Computed values

When Al2SSeTe (P1) (ordering with P1 symmetry, 62% of pairs unlike) is calculated with r2SCAN50, the threshold energy for strong absorption (10 per micrometer) is 6.133 eV, the reflectivity at 589 nm is 13.31 %, the 589 nm refractive index is 2.149, the extinction coefficient k at 589 nm is 0.000, the 193 nm refractive index is 3.215 and the extinction coefficient k at 193 nm is 0.344.
Experimentally, unstrained HgTe (F-43m) has a refractive index of 3.7. When HgTe (mercury telluride) (P3$_{2}$21) (ε_[0001] = -3.6%, uniaxial) is calculated with DFT (r2SCAN), the threshold energy for strong absorption (10 per micrometer) is 1.905 eV, the reflectivity at 589 nm is 50.05 %, the 589 nm refractive index is 5.399, the extinction coefficient k at 589 nm is 1.514, the 193 nm refractive index is 1.100 and the extinction coefficient k at 193 nm is 1.570.
When As$_{2}$CsMg$_{3}$PZn (Pmm2) (-1.5% biaxial strain parallel to (010), zero out-of-plane strain) is calculated with SCAN0, the threshold energy for strong absorption (10 per micrometer) is 3.754 eV, the reflectivity at 589 nm is 21.02 %, the 589 nm refractive index is 2.693, the extinction coefficient k at 589 nm is 0.000, the 193 nm refractive index is 2.029 and the extinction coefficient k at 193 nm is 2.510.
As measured, unstrained AgAlSe2 (chalcopyrite, I-42d) has a refractive index of 2.47. When chalcopyrite AgAlSe$_{2}$ (ε_[110] = -0.8%, uniaxial) is calculated with DFT (PBEsol), the threshold energy for strong absorption (10 per micrometer) is 2.662 eV, the reflectivity at 589 nm is 26.23 %, the 589 nm refractive index is 3.082, the extinction coefficient k at 589 nm is 0.218, the 193 nm refractive index is 2.030 and the extinction coefficient k at 193 nm is 2.077.
We ran hybrid DFT (HSE06) on Cd$_{2}$SSe$_{2}$TeZn$_{2}$ (Amm2) and found that its threshold energy for strong absorption (10 per micrometer) is 3.412 eV, its reflectivity at 589 nm is 19.18 %, its 589 nm refractive index is 2.549, its extinction coefficient k at 589 nm is 0.145, its 193 nm refractive index is 2.446 and its extinction coefficient k at 193 nm is 2.079.
When Ge2O7Sc2 (C2/m) is measured, the refractive index is 1.847. We ran DFT (PBEsol) on thortveitite-type Ge$_{2}$O$_{7}$Sc$_{2}$ and found that its threshold energy for strong absorption (10 per micrometer) is 4.805 eV, its reflectivity at 589 nm is 11.71 %, its 589 nm refractive index is 2.040, its extinction coefficient k at 589 nm is 0.000, its 193 nm refractive index is 2.365 and its extinction coefficient k at 193 nm is 1.081.
When CdO$_{7}$Si$_{2}$Ti (C2) is calculated with GW (G0W0@HSE06), the threshold energy for strong absorption (10 per micrometer) is 5.940 eV, the reflectivity at 589 nm is 8.347 %, the 589 nm refractive index is 1.813, the extinction coefficient k at 589 nm is 0.000, the 193 nm refractive index is 2.358 and the extinction coefficient k at 193 nm is 0.740.
When cubic antiperovskite Ca3GeO (Pm-3m) (at 1 GPa) is calculated with B3LYP, the threshold energy for strong absorption (10 per micrometer) is 1.432 eV, the reflectivity at 589 nm is 33.90 %, the 589 nm refractive index is 3.393, the extinction coefficient k at 589 nm is 1.110, the 193 nm refractive index is 1.047 and the extinction coefficient k at 193 nm is 1.770.